First-principles data

Crystal  Space group  Case  Functional  Remark  Result
gas-phase reaction Hf(CH3O)(MeCp)2(CH3) + Si(NH2)4 → Hf(NHSi(NH2)3)(MeCp)2(CH3) + CH3OH  -  second reactant: a molecular model of an amino group; surface modeled: silicon nitride  transition-state theory with Eckart tunneling on ωB97M-V//ωB97X-D3(BJ)  not checked against measurements  common logarithm of the high-pressure limiting rate coefficient in cm³ molecule⁻¹ s⁻¹ at 100 °C -25.2; common logarithm of the high-pressure limiting rate coefficient in cm³ molecule⁻¹ s⁻¹ at 200 °C -23.4; common logarithm of the high-pressure limiting rate coefficient in cm³ molecule⁻¹ s⁻¹ at 300 °C -22.2; common logarithm of the high-pressure limiting rate coefficient in cm³ molecule⁻¹ s⁻¹ at 400 °C -21.4
hydroxyl-covered monoclinic HfO2(-111) with OH densities of 2.3 nm⁻² (terminal) and 2.3 nm⁻² (bridging)  -  surface O atom (bonded to Hf, and to Si of the adsorbate; accepting an H bond from O; level with the adsorbate-free surface's top heavy atom) beside the adsorbed product of the step O-H* + Si2Cl6 → O-Si(SiCl3)Cl2* + HCl (SiCl3 = trichlorosilyl), coverage = 0.76/nm2  r2SCAN on r2SCAN+rVV10 geometries  the product may have lower forms  net Bader charge of the oxygen atom in the ground state -1.46 e; Bader charge of O with the core hole (hole charge included) -0.86 e
bimolecular gas-phase exchange RhCl(PF3)2 + SiH2Cl2 → RhH(PF3)2 + SiHCl3  -  -  transition-state theory with Eckart tunneling on r2SCAN-D4//ωB97X-D3(BJ)  not checked against measurements; overstated, as the saddle lies below the reactants  common logarithm of the high-pressure limiting rate coefficient in cm³ molecule⁻¹ s⁻¹ at 100 °C -11.2; common logarithm of the high-pressure limiting rate coefficient in cm³ molecule⁻¹ s⁻¹ at 200 °C -10.9; common logarithm of the high-pressure limiting rate coefficient in cm³ molecule⁻¹ s⁻¹ at 300 °C -11.4; common logarithm of the high-pressure limiting rate coefficient in cm³ molecule⁻¹ s⁻¹ at 400 °C -12.0
tantalum nitride TaN  P-6m2  isolated 0.72 nm thick (0001) slab, conduction along [11-20] at 300 K, 5 layers of atoms, each face ending in tantalum  RPBE on rescaled r2SCAN geometries  not checked against measurements; functionals differ widely on its moments  G_ball/W 8.19 G₀/nm; ballistic conductance normalised to cross-sectional area 0.872 ×10¹⁵ S/m²; ratio of ballistic conductance per cross-sectional area to that of the bulk 21.1; electrical conductivity normalized to the bulk value for the same constant relaxation time 18.9
abstraction reaction TaCl5 + CH3 → TaCl4 + CH3Cl in the gas phase  -  -  PW6B95-D3(BJ)//ωB97X-D3(BJ)  the same calculation in ωB97M-V missed its lab check on transition metals' reaction enthalpies; strong spin-orbit coupling is left out  ΔH_r(T = 298 K) -0.6 kJ mol⁻¹
the reaction Co(acac)3(g) + 2/3 Si3H8(g) → CoSi2(s) + 2 CH3CCH(g) + 3 CH2CO(g) + 3 CO(g) + 37/6 H2(g)  -  acac: acetylacetonate  optB88-vdW//rev-vdW-DF2  this method missed its lab check, putting depositions too far uphill  electronic energy of reaction 11.86 eV; reaction free energy at 200 °C with each gas at 1 bar 1.50 eV; reaction free energy at 300 °C with each gas at 1 bar -0.33 eV; reaction free energy at 400 °C with each gas at 1 bar -2.16 eV
wurtzite GaN with Sc on 8.33% of the cation sites  -  (0001) film at -1% biaxial strain, one quasi-random Ga44Sc4N48 cell  r2SCAN+rVV10  -  crystal volume per cation-sublattice site 22.76 Å³; c/a ratio 1.645; average internal cell parameter u, in units of c 0.3754; σ_∥ (mean in-plane stress, tensile positive) -4.3 GPa
reaction Ru(C2H5)Cp(CO)2* + O* → Ru(cyclo[CCHCHCHCH])(C2H5)(CO)2* + OH* on Ru(0001)  -  -  harmonic transition-state theory on r2SCAN+rVV10//rev-vdW-DF2  the same calculation in rev-vdW-DF2 missed its lab check on barriers; a ligand is bound by another atom than usual  300 °C reverse rate constant per site at unit coverages, log10(k/s⁻¹) -6.3
gas-phase reaction CHCCHCHCCH → CHCCCCCH + H2  -  -  r2SCAN+rVV10//PBE0-D3(BJ)  not checked against measurements  ΔH_r(T = 298 K) 150.8 kJ mol⁻¹
gas-phase dissociative electron attachment e⁻ + MeCHO → CH3CO + H⁻  -  parent molecule: acetaldehyde  ωB97M-V//ωB97X-D3(BJ)  not checked against measurements  thermochemical threshold E_th(0 K) 3.00 eV
zinc blende GaSb  F-43m  carbon substituting for antimony, 1E20 defects/cc, defect charge -1, free-carrier scattering off  PBEsol (partly with r2SCAN force constants) + T-matrix and Boltzmann transport  the same calculation in r2SCAN missed its lab check on dopants that give free carriers; the defect's scattering is probably a little low; the host's gap nearly or wholly closes in this functional  κ_ph at 300 K for a 20 nm phonon-boundary scattering length 2.97 W/mK; κ_ph at 300 K for a 100 nm phonon-boundary scattering length 5.79 W/mK; κ_ph at 300 K for a 1000 nm phonon-boundary scattering length 11.5 W/mK
tantalum carbide TaC  Fm-3m  solute Ru atoms, rich limits from the elemental reference phases or the onset of spontaneous vacancy formation, neglecting secondary compound phases  RPBE on r2SCAN geometries  not checked against measurements  equilibrium activation energy for diffusion by the interstitial mechanism, relative to its most stable site (Ta-rich limit) 7.58 eV; equilibrium activation energy for diffusion by the interstitial mechanism, relative to its most stable site (C-rich limit) 7.99 eV
V_Ga + 2H complex near the amorphous SiO2/amorphous InGaZnO4 interface  -  depth in a-InGaZnO4 = 2.6 Å, relative to interface 1  TASK  one site in one model; a metastable level in HSE06; the glass itself may hold the carrier; includes a wider rearrangement of the stack; an unsure charge correction; the same calculation in HSE06 missed its lab check  defect level (+4/+3) above E_V of a-InGaZnO4 0.53 eV
ZnO  P63mc  I1 stacking fault on (0001), with 10×10²⁰ free electrons per cm³  PBEsol on r2SCAN geometries  not checked against measurements  fault energy per unit area 22.8 mJ/m²
the reactant complex of the gas-phase protolysis RhCl3 + HCOOH → Rh(HCOO)Cl2 + HCl  -  singlet  ωB97X-D3(BJ)  -  d(H–Cl) for the bond formed by the reaction 2.11 Å; bond order (Mayer) of the H–Cl bond formed on going from reactants to products 0.14
isolated neutral Cd–Lu atom pair  -  lowest electronic state found, relative to the separated-atom limit  scalar-relativistic PBE0  not checked against measurements  interaction energy at a separation of 2.6 Å 0.205 eV; interaction energy at a separation of 2.8 Å -0.169 eV
amorphous SiO2 with one OH group to six Si (modelled as Si36O75H6)  -  reaction Si-O + HCl → Si-Cl + H-O of one molecule with one Si-O bond, at one 1.61 Å bond picked for a low transition state, with the attacked Si bonded to 4 O, and the leaving O to 2 Si at an angle of 140° to the bond  transition-state theory on r2SCAN+rVV10  not checked against measurements; the glass is a bond-switching model; may be several orders of magnitude too high; the highest of 2 saddles; rough, as the saddle's unstable mode wasn't resolved; a higher saddle may lie on the way; no tunnelling or back reaction  log₁₀ of the elementary-step rate constant in s⁻¹ once the molecule has reached the bond, at 25 °C -9.7; log10 per-bond rate (s⁻¹, equilibrated with 1 bar of gas, 25 °C) -9.7
O(2×1)/Mo(110) with threefold-hollow adsorption at θ_O = 0.5  -  Ta atom (bonded to 5 Cl, and to O of the surface) of intact adsorbed TaCl5, coverage = 0.89/nm2  PBEsol ΔSCF on r2SCAN+rVV10 geometries  not checked against measurements; at best metastable, as a reacted form is lower; less sure for a transition metal in a compound  Ta 4f7/2 BE shift from Ta with 5 bonded Cl neighbors in TaCl5 vapor (WF of the adsorbate-free surface added) -3.17 eV
gas-phase ion-pair formation e⁻ + As(tBu) → As⁻ + tBu⁺ + e⁻  -  -  PBE0-D3(BJ)//ωB97X-D3(BJ)  not checked against measurements  thermochemical threshold E_th(0 K) 7.99 eV
gaseous InH2Me⁻  -  doublet, anion of: dihydrido(methyl)indium  ωB97X-D3(BJ)  -  indium–hydrogen distance (centre to ligand) 1.793 Å; R_In–C 2.225 Å; C–In–H angle 110 deg; H-In-H bond angle 111 deg
cubic BAs  -  silicon substituting for boron, charge state +1, free-carrier scattering neglected  PBEsol (partly with r2SCAN force constants) + T-matrix and Boltzmann transport  the same calculation in r2SCAN missed its lab check on dopants that give free carriers  defect concentration at which κ_latt(300 K) is 10% below its defect-free value 1.3e+18 cm^-3; defect concentration at which κ_latt(300 K) is 50% below its defect-free value 1.6e+19 cm^-3
the gas-phase dissociation Ru(EtCp)(CO) → Ru(EtCp) + CO  -  -  r2SCAN-D4//ωB97X-D3(BJ)  not checked against measurements  ΔE_diss(0 K) 2.85 eV
wurtzite GaN with Hf on 6.25% of the cation sites and compensating vacancies on 2.08% of the cation sites  -  stress-free, one quasi-random Ga44Hf3N48 cell, single domain  HSE06  not checked against measurements  elastic stiffness constant C11 334 GPa; elastic stiffness constant C12 131 GPa; elastic stiffness constant C13 99 GPa; elastic stiffness constant C33 350 GPa; elastic stiffness constant C44 91 GPa
aqueous-phase Si-N cleavage by HF + AcOH in Si(NHSiH3)2F-NHSiH3 (SiN cluster model)  -  extra explicit H2O: 3, etchant: 1 mol/L, preassociated, mechanism: associative  ωB97M-V/SMD//B3LYP-D4  this method missed its lab check; ωB97M-V's Si-N barriers are far below those from measured etch rates  effective activation Gibbs energy at 25 °C (maximum rise above the lowest preceding minimum, reactants included) 45.7 kJ mol⁻¹; decadic logarithm of the Eyring–Polanyi rate per bond in s⁻¹ at 25 °C with the pre-formed etchant complex at 1 mol dm⁻³ 4.8
Zr-O bond breaking by HF(aq) in ZrO2 modeled as a ZrF3-OZr(OH)3 cluster  -  3 additional explicit water molecules, 1 M etchant, pathway in which the metal first binds the incoming group  LC-ωPBE-D3(BJ)/SMD//B3LYP-D4  this method missed its lab check; includes the metal's uptake of water; the metal may hold too few waters; forms with a further bridge, which can be much lower, were left out  Gibbs free energy of the reactant complex relative to the separated reactants at 25 °C -84.7 kJ mol⁻¹; Gibbs energy of activation for TS1 measured from the separated reactants (Zr-F formation and H transfer, 25 °C) -58.6 kJ mol⁻¹; relative Gibbs energy ΔG of the intermediate (bond uncleaved, incoming non-water group bound to the metal, 25 °C, separated reactants as zero) -142.9 kJ mol⁻¹; G_rel(TS2) at 25 °C (Zr–O bond rupture, isolated reactants = 0) -86.3 kJ mol⁻¹; Gibbs free energy of the product complex relative to the separated reactants at 25 °C -95.4 kJ mol⁻¹
a-In–Ga–Zn–O with cation ratio In:Ga:Zn = 3:1:2  -  O atom (bonded to 1 Ga and 2 Zn at 1.84 to 2.02 Å), sample 3, generated by quenching, no defect introduced  r2SCAN  such values missed their lab check; a learned potential made the glass  ¹⁷O quadrupole coupling constant (C_Q) -4.44 MHz; asymmetry parameter η of the electric field gradient tensor 0.80
interstitial H in amorphous InGaZnO4  -  168-atom sample no. 4  HSE06 (relaxed in HSE06) + transition-state theory with r2SCAN prefactors  a learned potential made the glass; the activation energy is too high, to judge by measurements; the highest saddle's energy is only estimated  activation energy for defect diffusion (charge +1, 100–400 °C) 1.46 eV; log10 of the frequency factor D_0 for diffusion in cm²/s, charge +1, 100–400 °C -0.2
tetragonal (P4mm) BaTiO3(001) sandwiched between short-circuited Al(001) electrodes  -  17 cation planes thick, ending in TiO2, fcc Al strained to fit the film, abrupt single-domain model  r2SCAN+rVV10  the same calculation in HSE06 missed its lab check; carriers spilled into the film in r2SCAN+rVV10, so barriers and fields reflect a pinned band edge, not the interface  conduction-band offset from the electrode Fermi level (P away from the interface) -0.22 eV; conduction-band offset from the electrode Fermi level (P toward the interface) -0.21 eV; p-type Schottky barrier with polarisation pointing away from the interface 2.43 eV; hole injection barrier at the electrode to which the polarization points 2.42 eV
gas-phase ion-pair formation e⁻ + ZrCl3(NEt2) → ZrCl2(NEt2)⁺ (rearranged) + Cl⁻ + e⁻  -  -  B2GP-PLYP-D3(BJ)//ωB97X-D3(BJ)  not checked against measurements  thermochemical threshold E_th(0 K) 8.00 eV
H⁻ production by DEA to gas-phase GaH2(NiPr2) with GaH(NiPr2) as the neutral fragment  -  -  B2GP-PLYP-D3(BJ)//ωB97X-D3(BJ)  not checked against measurements  thermochemical threshold E_th(0 K) 2.88 eV
P/RuAl(100) (Al-terminated surface)  -  P coverage 1.4 atoms/nm², lowest-energy site  rev-vdW-DF2  -  largest atomic displacement in the host lattice 0.09 Å; energy cost of distorting the host lattice 0.16 eV
the reaction Ta(CH3CH(CH2)CH3)I4* → TaI4* + CH3CH(CH2)CH3* on Al-terminated Al3Ta(110)  -  -  harmonic transition-state theory on r2SCAN+rVV10//rev-vdW-DF2  the same calculation in rev-vdW-DF2 missed its lab check on barriers  log10 of the forward rate coefficient in s⁻¹ at 200 °C 10.7; log10 of the forward rate coefficient in s⁻¹ at 300 °C 11.0; log10 of the forward rate coefficient in s⁻¹ at 400 °C 11.3; 300 °C reverse rate constant per site at unit coverages, log10(k/s⁻¹) 0.7